Computed values

## Ti<sub>2</sub>IrAl<sub>5</sub> [C2/m, monoclinic]
r²SCAN+D3(BJ)-ATM results
formation energy: -0.46 eV/atom

## Pt<sub>3</sub>SnSb<sub>2</sub> [Cmcm, orthorhombic]
SOGGA11 results
formation energy: -0.56 eV/atom

## high-pressure clinoenstatite (magnesium metasilicate)
r2SCAN meta-GGA results
formation energy: -3.11 eV/atom
expt.: MgSiO3 (enstatite, Pbca): formation enthalpy -1549 kJ/mol, or -3.2109 eV/atom (298 K)

## SrAg<sub>3</sub> [R-3m, rhombohedral]
DFT (PBEsol) results
formation energy: -0.16 eV/atom

## HgMn<sub>3</sub>S<sub>2</sub>Te<sub>2</sub> [R3m, rhombohedral]
MACE-MPA-0 (machine-learned potential) results
formation energy: -0.30 eV/atom

## Ga4NAs2Sb [R3m]
DFT (PBEsol) results
formation energy: -0.05 eV/atom

## Bi<sub>2</sub>S<sub>2</sub>Se [R-3m, rhombohedral]
rVV10 results
remark: doubtful: it includes the strain energy of another functional's geometry
formation energy: -0.43 eV/atom

## YPd<sub>4</sub>Cu<sub>2</sub>In [R-3m, rhombohedral]
WC results
remark: doubtful: it includes the strain energy of another functional's geometry
formation energy: -0.49 eV/atom